r²SCAN predicts that La4ZnC [C2/c] has a partial DOS of La 5d states at EF per eV and La atom of 0.93, a partial DOS of La 4f states at EF per eV and La atom of 0.088, a partial DOS of Zn 3d states at EF per eV and Zn atom of 0.011 and a partial DOS of C 2p states at EF per eV and C atom of 0.21.

r²SCAN gives Ba2Zn3In4Al [P-4m2] a partial DOS of Ba 5d states at EF per eV and Ba atom of 0.46, a partial DOS of Zn 3d states at EF per eV and Zn atom of 0.009, a partial DOS of In 5s states at EF per eV and In atom of 0.037, a partial DOS of In 5p states at EF per eV and In atom of 0.43 and a partial DOS of Al 3p states at EF per eV and Al atom of 0.21.

r²SCAN predicts that Ca3Ni3Al [Cmcm] has a partial DOS of Ca 3d states at EF per eV and Ca atom of 0.28, a partial DOS of Ni 3d states at EF per eV and Ni atom of 0.43 and a partial DOS of Al 3p states at EF per eV and Al atom of 0.51.

r2SCAN+U gives CoRh2TeO8 [Cmmm] a partial DOS of Co 3d states at EF per eV and Co atom of 0.087, a partial DOS of Rh 4d states at EF per eV and Rh atom of 0.12, a partial DOS of Te 5s states at EF per eV and Te atom of 0.001, a partial DOS of Te 5p states at EF per eV and Te atom of 0.001 and a partial DOS of O 2p states at EF per eV and O atom of 0.033.

r²SCAN gives LaZnGa2Al [I-4m2] a partial DOS of La 5d states at EF per eV and La atom of 0.48, a partial DOS of La 4f states at EF per eV and La atom of 0.14, a partial DOS of Zn 3d states at EF per eV and Zn atom of 0.013, a partial DOS of Ga 4s states at EF per eV and Ga atom of 0.042, a partial DOS of Ga 4p states at EF per eV and Ga atom of 0.21 and a partial DOS of Al 3p states at EF per eV and Al atom of 0.13.

r2SCAN+rVV10 gives Ba2YTe3 [C2/m] a partial DOS of Ba 5d states at EF per eV and Ba atom of 0.50, a partial DOS of Y 4d states at EF per eV and Y atom of 0.89, a partial DOS of Te 5s states at EF per eV and Te atom of 0.002 and a partial DOS of Te 5p states at EF per eV and Te atom of 0.048.

r²SCAN predicts that Sc5Ru6Al [Immm] has a partial DOS of Sc 3d states at EF per eV and Sc atom of 0.31, a partial DOS of Ru 4d states at EF per eV and Ru atom of 1.03 and a partial DOS of Al 3p states at EF per eV and Al atom of 0.28.

r²SCAN predicts that Nb6MoRu [Pm-3] has a partial DOS of Nb 4d states at EF per eV and Nb atom of 0.77, a partial DOS of Mo 4d states at EF per eV and Mo atom of 1.00 and a partial DOS of Ru 4d states at EF per eV and Ru atom of 0.45.

r²SCAN predicts that HfIrPt2 [P4/mmm] has a partial DOS of Hf 5d states at EF per eV and Hf atom of 0.10, a partial DOS of Ir 5d states at EF per eV and Ir atom of 0.94 and a partial DOS of Pt 5d states at EF per eV and Pt atom of 0.70.

r²SCAN predicts that Hf3Fe4P4 [Immm] has a partial DOS of Hf 5d states at EF per eV and Hf atom of 0.47, a partial DOS of Fe 3d states at EF per eV and Fe atom of 1.03 and a partial DOS of P 3p states at EF per eV and P atom of 0.097.

r2SCAN+rVV10 gives Ni2AsSe2 [P63/mmc] a partial DOS of Ni 3d states at EF per eV and Ni atom of 0.46, a partial DOS of As 4s states at EF per eV and As atom of 0.034, a partial DOS of As 4p states at EF per eV and As atom of 0.15 and a partial DOS of Se 4p states at EF per eV and Se atom of 0.48.

r²SCAN gives SrLa2Ni2 [P4/mbm] a partial DOS of Sr 4d states at EF per eV and Sr atom of 0.80, a partial DOS of La 5d states at EF per eV and La atom of 1.22, a partial DOS of La 4f states at EF per eV and La atom of 0.091 and a partial DOS of Ni 3d states at EF per eV and Ni atom of 0.32.

r²SCAN predicts that La2Ir2Au [Immm] has a partial DOS of La 5d states at EF per eV and La atom of 0.67, a partial DOS of La 4f states at EF per eV and La atom of 0.062, a partial DOS of Ir 5d states at EF per eV and Ir atom of 0.39 and a partial DOS of Au 5d states at EF per eV and Au atom of 0.11.

r²SCAN gives Mg2Ir2Ge [C2/c] a partial DOS of Ir 5d states at EF per eV and Ir atom of 0.20, a partial DOS of Ge 4s states at EF per eV and Ge atom of 0.010 and a partial DOS of Ge 4p states at EF per eV and Ge atom of 0.13.

r²SCAN predicts that Pd2AuBi2 [Immm] has a partial DOS of Pd 4d states at EF per eV and Pd atom of 0.24, a partial DOS of Au 5d states at EF per eV and Au atom of 0.10, a partial DOS of Bi 6s states at EF per eV and Bi atom of 0.039 and a partial DOS of Bi 6p states at EF per eV and Bi atom of 0.52.

r2SCAN+rVV10 predicts that PtBi2Te [R-3m] has a partial DOS of Pt 5d states at EF per eV and Pt atom of 0.22, a partial DOS of Bi 6s states at EF per eV and Bi atom of 0.030, a partial DOS of Bi 6p states at EF per eV and Bi atom of 0.52, a partial DOS of Te 5s states at EF per eV and Te atom of 0.030 and a partial DOS of Te 5p states at EF per eV and Te atom of 0.45.